Calculated properties

With PBE0-D3(BJ)//ωB97X-D3(BJ), we obtain for the gas-phase dissociative electron attachment e⁻ + S2 → S⁻ + S (parent molecule: disulfur) (remark: not checked against measurements) a thermochemical threshold at 0 K of 2.53 eV.
With r2SCAN+rVV10, we obtain for a bixbyite In$_{2}$O$_{3}$(111) slab with 6.8 H adatoms per nm² on its originally bare surface (1.78 nm² slab cell) (remark: a rebuilt layer, which a real surface needn't reach; electrons probably enter the slab's conduction band, so it's sensitive to the cell and method) a total number of ruptured back bonds in the cell of 2.
Calculations on an isolated system of one neutral phosphorus atom and one neutral thallium atom (lowest-energy state found, with respect to the isolated atoms) with scalar-relativistic LDA (remark: not checked against measurements) yield a V(r = 0.25 Å) of 11200.6 eV, a V(r = 0.3 Å) of 7184.2 eV, a V(r = 0.35 Å) of 4846.2 eV, a V(r = 0.4 Å) of 3377.9 eV, a V(r = 0.45 Å) of 2404.0 eV and a V(r = 0.5 Å) of 1747.5 eV.
With transition-state theory on HSE06-D3(BJ)//r2SCAN+rVV10, we obtain for the reaction MoCl5 → MoCl4* + Cl* at a full inhibitor layer of aniline (bound by aniline + OH* → C6H6N* + H2O; 2.3 per nm²), less one molecule per cell, on hydroxylated m-ZrO$_{2}$(-111) with 4.5 × 10¹⁴ bridging OH/cm² (A = 1.33 nm², P = 10 Pa) (remark: not checked against measurements; with estimated vibrations) a decadic logarithm of the rate coefficient in s⁻¹ for reaction out of the adsorbed state at 400 °C of 9.6.
With a collision-limit estimate on ωB97M-V//PBE0-D3(BJ), we obtain for the gas-phase reaction Y(tBu)3 → Y(tBu)2 + tBu (remark: not checked against measurements) a log10(k∞,max/s⁻¹) at 200 °C of -6.9, a log10(k∞,max/s⁻¹) at 300 °C of -2.2 and a log10(k∞,max/s⁻¹) at 400 °C of 1.2.
Calculations on the reaction Ru(EtCp)(dmpd) → C14H19Ru* + H* (by C-H scission; Ru(EtCp)(dmpd) = (2,4-dimethylpentadienyl)(ethylcyclopentadienyl)ruthenium) at a full inhibitor layer of bis(dimethylamino)dimethylsilane (bound by SiMe2(NMe2)2 → SiC6H17N2* + ½ H2; 1.9 per nm²) on bare ruthenium(0001) (in-plane cell area 1.57 nm²) with r2SCAN+rVV10 (remark: an unconfirmed saddle; the inhibitors move aside, over an unknown barrier) yield a C–H distance of the forming or breaking bond in the activated complex of 1.54 angstrom, a H–Ru distance of the forming or breaking bond in the activated complex of 1.67 angstrom and a C–Ru distance of the forming or breaking bond in the activated complex of 2.36 angstrom.
With ωB97M-V//ωB97X-D3(BJ), we obtain for the gas-phase dissociative electron attachment e⁻ + Al(vinyl)2 → Al(vinyl) + C2H3⁻ (remark: not checked against measurements) a thermochemical threshold at 0 K of 1.40 eV.
Calculations on the gas-phase dissociative electron attachment e⁻ + B(OMe) → B⁻ + OCH3 with r2SCAN-D4//ωB97X-D3(BJ) (remark: not checked against measurements) yield a thermochemical threshold at 0 K of 5.47 eV.
Calculations on a C atom (bonded to 3 H and C; 3.1 Å above the adsorbate-free surface's top heavy atom) of intact adsorbed Ru(EtCp)2 on bare α-Al2O3(0001) (coverage 0.73 per nm²) with PBEsol ΔSCF on r2SCAN+rVV10 geometries (remark: its lab check passed, but had no case like this) yield a C 1s BE (vs. E$_{vac}$ of the adsorbate-free surface, one-point calibration to experiment) of 290.23 eV.
With a mean-field microkinetic model on optB88-vdW//rev-vdW-DF2 (worse than guessing on published processes), we obtain for thermal ALD of NiAl on Al/Ni-terminated NiAl(110) from Ni(acac)2, then Al(C2H5)3 (doses: 10 Pa for 2 s then 100 Pa for 10 s, with 5 s purges, acac: acetylacetonate) (remark: this model missed its lab check; the model has no sink for the precursor's carbon, so any that stays limits growth; no growth of NiAl, with solid C favoured; that may be false, as this functional puts deposition too far uphill; not yet steady) a net growth per cycle of aluminum at a deposition temperature of 200 °C of 0.00 atoms/nm² and a net growth per cycle of nickel at a deposition temperature of 200 °C of 0.00 atoms/nm².
With PBE0-D3(BJ)//ωB97X-D3(BJ), we obtain for the dissociative (e,2e) ionization of gas-phase MoO$_{2}$Cl$_{2}$(AsH$_{3}$) to AsH$_{3}$⁺ and neutral MoO$_{2}$Cl$_{2}$ (remark: not checked against measurements) a thermochemical threshold at 0 K of 9.79 eV.
Calculations on gaseous Fe(CO)3(CNMe) (name: tricarbonyl(methyl isocyanide)iron) with B2GP-PLYP-D3(BJ)//ωB97X-D3(BJ) (remark: a ground state's spin is unsure; spin-contaminated) yield a singlet energy relative to the triplet (without ZPE) of -1.66 eV.
With PBEsol ΔSCF on r2SCAN+rVV10 geometries, we obtain for a Zr atom (bonded to 4 Cl, and to 2 O of the surface) of intact adsorbed ZrCl4 on clean (-111) face of HfO$_{2}$ in the monoclinic phase (adsorbed at a surface density of 0.76 × 10¹⁴ per cm²) (remark: its lab check passed, but had no case like this; partly dissociated, with a bond stretched by over 18%; its calibration, in a metal, may not carry over; less sure for a transition metal in a compound) a Zr 3d5/2 BE (vs. E$_{vac}$ of the adsorbate-free surface, one-point calibration to experiment) of 187.11 eV.
Calculations on the tetragonal (P42/nmc) phase of Hf$_{0.5}$Zr$_{0.5}$O$_{2}$ doped with Ga on 6.25% of cation sites, with 1.56% of the O sites vacant for charge compensation (polar-phase (111) in-plane lattice, ε$_{∥}$ = +2%, this phase in its lowest-energy epitaxial orientation, single quasirandom Hf$_{15}$Zr$_{15}$Ga$_{2}$O$_{63}$ supercell) with HSE06 on r2SCAN+rVV10 geometries (remark: the same calculation in r2SCAN+rVV10 missed its lab check; the tetragonal cell is distorted, and is tetragonal only on average) yield a ΔE vs. polar Pca21 film of 7.0 meV per formula unit.
Calculations on the (P$_{C}$ + V$_{Si}$) complex in 4H-CSi (space group P6$_{3}$mc) (hexagonal Si site plus cubic (k) C site, M(q = 0) = 1 μ_B, M(q = -1) = 0 μ_B) with DD-r2SCAN (remark: the same atoms are lower as another defect; the spin is unsure; it has rearranged away from the named sites; the carrier changes its orbital on the way; one vibration describes it poorly; from an extrapolated curve; such barriers missed their lab check, and real ones can be far lower) yield a classical electron capture barrier at charge 0 from the configuration coordinate diagram of 1.45 eV.
Calculations on the (S$_{Si}$ + V$_{Si}$) complex in diamond cubic Si (space group Fd-3m) (charge -1, spin 1/2, about Cs symmetry, nucleus: Si with 4 Si at 2.36 Å, 4.09 Å from the atom with the most spin, mean of 2 alike) with HSE06 (remark: sensitive to the k-mesh) yield an integrated spin magnetization in the atom's Voronoi volume of 0.016 electrons, a spin-up minus spin-down s occupation in the atom's PAW sphere of 0.002 electrons, a p-orbital spin population in the atom's PAW sphere of 0.005 electrons and an integrated d spin density inside the atomic PAW sphere of 0.001 electrons.
Calculations on an O atom (bonded to 2 In and 1 Ga; 2.92 Å from the defect) at an O vacancy holding one H (charge -1; as H on metal; the missing O was bonded to 2 Ga and 1 Zn; nearest metals Zn at 1.5 Å, Ga at 1.7 Å, Ga at 2.1 Å, In at 3.3 Å and In at 3.8 Å) in amorphous InGaZnO4 of low density (5.24 g/cm³) with HSE06 on r2SCAN geometries (remark: such values missed their lab check; a learned potential made the glass; metals trap two of the electrons, and in HSE06 such forms are almost never as stable as charge +1) yield an oxygen-17 quadrupolar coupling C_Q of 5.87 MHz.
Calculations on a Mn$_{Ge}$ center in rutile GeO$_{2}$ (space group P4$_{2}$/mnm) (energetically preferred configuration in each charge state) with HSE06 (remark: the supercell may bias an open shell's anisotropy; not checked against measurements) yield a ΔE^f (q = 0, hydrostatic, ΔV/V$_{0}$ = -1.5%) of -8 meV, a ΔE^f (q = 0, hydrostatic, ΔV/V$_{0}$ = +1.5%) of 8 meV, a change in defect formation energy at -2% biaxial strain in the (001) plane for charge state 0 of -23 meV, a change in defect formation energy at +2% biaxial strain in the (001) plane for charge state 0 of 35 meV, a ΔE$_{f}$ (q = 0) at -1% strain under uniaxial stress along [100] of -4 meV and a ΔE$_{f}$ (q = 0) at +1% strain under uniaxial stress along [100] of 4 meV.
Calculations on MgAgSb (space group F-43m) with RPBE + Boltzmann transport with electron-phonon scattering (remark: the same calculation in r2SCAN missed its lab check; without dispersion, so weakly bound layers or chains may lie too far apart) yield a phonon-limited electrical resistivity at 295 K of 31.3 uOhm cm and a phonon-limited electron mean free path at 295 K, calculated as ρλ divided by the phonon-limited resistivity of 11.8 nm.
With CCSD(T)//ωB97X-D3(BJ), we obtain for the gas-phase abstraction reaction of RuCl4 with SiH3 to give RuCl3 and SiH3Cl (remark: the same calculation in ωB97M-V missed its lab check on activation energies; a ground state's spin is unsure; its basis overbinds saddles with such heavy atoms, so the barrier is probably too low) an enthalpic barrier at 298 K from infinitely separated reactants along the doublet reaction path of 0.1 kJ mol⁻¹.
With scalar-relativistic CCSD(T), we obtain for an isolated pair of neutral Be and Te atoms (lowest electronic state found, relative to the separate atoms) (remark: not checked against measurements) a V(r = 0.125 Å) of 9499.5 eV, a V(r = 0.15 Å) of 6938.3 eV, a V(r = 0.2 Å) of 4101.8 eV, a V(r = 0.25 Å) of 2591.2 eV, a V(r = 0.3 Å) of 1710.8 eV and a V(r = 0.35 Å) of 1181.4 eV.
With r2SCAN on r2SCAN+rVV10 geometries, we obtain for a Mo atom (in F5Mo; bonded to 5 F, and to C of the surface) of reacted MoF6 (split into CH3F5Mo (with CH3 from the slab, with no bond to the surface) and F (on Si)) on amorphous SiO2 with 2.1 OSiMe3 and 2.1 OH per nm² (coverage 0.69 per nm²) (remark: one small patch, and a learned potential made the glass; the surface is metastable, as it has a lower form; other products may be lower) a ground-state partial charge on Mo from Bader analysis of 2.87 e.
Calculations on the gas-phase ligand exchange MoOF4 + Al(CH3)3 → MoO(CH3)F3 + Al(CH3)2F with r2SCAN-D4//ωB97X-D3(BJ) (remark: not checked against measurements) yield a 298 K reaction enthalpy of -69.9 kJ mol⁻¹.
With PBEsol, we obtain for randomly placed P atoms on Si sites in MoSi2 (space group I4/mmm) (12.2 per 100 lattice sites, or 18% of the Si sites) a closest P···P contact of 2.62 angstrom, a minimum P–Mo nearest-neighbor distance of 2.51 angstrom, a minimum P–Si nearest-neighbor distance of 2.56 angstrom, a closest Mo···Mo contact of 3.10 angstrom, a minimum Mo–Si nearest-neighbor distance of 2.56 angstrom and a closest Si···Si contact of 2.55 angstrom.
With PBEsol + non-self-consistent spin-orbit coupling on rescaled r2SCAN geometries, we obtain for an unsupported Ø 1.33 nm nanowire with [111] axial orientation, made of cubic AlIr (space group Pm-3m) (longitudinal transport at 300 K, one 54-atom Al$_{27}$Ir$_{27}$ unit per period) (remark: not checked against measurements; functionals differ widely on its moments; its moments gain little, and may vanish with more k-points; the k-mesh may miscount a channel) a ballistic Landauer conductance at μ − E$_{F}$ = -0.2 eV of 6.24 G₀, a ballistic Landauer conductance at μ − E$_{F}$ = -0.1 eV of 5.78 G₀, a ballistic Landauer conductance at μ − E$_{F}$ = +0.1 eV of 5.44 G₀ and a ballistic Landauer conductance at μ − E$_{F}$ = +0.2 eV of 4.37 G₀.
With ωB97M-V/C-PCM//B3LYP-D4, we obtain for the aqueous cleavage of the Ge-F bond of [GeF5-F]²⁻ by acid hydrolysis with H3O⁺ (3 further explicit waters, etchant at 1 mol/L, dissociative path) (remark: this method missed its lab check; the change with temperature is unreliable) a per-bond log10 TST rate (rate in s⁻¹) for 1 M etchant at T = 80 °C of 3.9 and a per-bond log10 TST rate (rate in s⁻¹) for 1 M etchant at T = 160 °C of 3.8.
Calculations on an isolated Ir adatom on Ir(111) with in-surface Mn at a concentration of 1/4 ML with RPBE (remark: not checked against measurements; the added element's arrangement is assumed) yield a lowest hopping diffusion barrier of 0.494 eV.
Calculations on an isolated system of one neutral beryllium atom and one neutral aluminum atom (lowest-energy state found, with respect to the isolated atoms) with scalar-relativistic Hartree-Fock (remark: not checked against measurements) yield a V(r = 0.6 Å) of 108.5 eV, a V(r = 0.7 Å) of 67.77 eV, a V(r = 0.8 Å) of 45.02 eV, a V(r = 0.9 Å) of 31.56 eV, a V(r = 1 Å) of 22.95 eV and a V(r = 1.1 Å) of 16.98 eV.
Calculations on gaseous TaHCl2 (name: dichlorohydridotantalum) with ωB97X-D3(BJ) yield a vibrational zero-point energy of 0.215 eV.
Calculations on gaseous NiCl(py) (name: chloro(pyridine)nickel) with ωB97M-V//ωB97X-D3(BJ) (remark: not checked against measurements; an electronic state is unsure; spin-contaminated) yield an EA_ad of 0.96 eV.
With r2SCAN+rVV10, we obtain for the etch step *ReCl2 + *Cl → ReCl3(g) (the Re is an adatom, and takes Cl from the terrace) on Cl-covered Re(0001) (1.0 Cl atoms per nm² on the terrace) (1.05 nm² slab cell) (remark: not checked against measurements; the open-shell product is less sure) a reaction energy to the separated products of 6.54 eV and a ΔE$_{des}$ of the gaseous product of 5.49 eV.
With r2SCAN with semicore states, we obtain for the 78 O atoms in amorphous ternary oxide containing gallium and zinc in a mole ratio of 1 to 5 (melt-quench model no. 1, without defects) (remark: such values missed their lab check; a learned potential made the glass) an avg. ¹⁷O QCC magnitude (C_Q, all sites) of 2.98 MHz, an average absolute ¹⁷O NQCC (C_Q) across the 24 sites bonded to 3 metal cations of 4.46 MHz and an average absolute ¹⁷O NQCC (C_Q) across the 53 sites bonded to 4 metal cations of 2.34 MHz.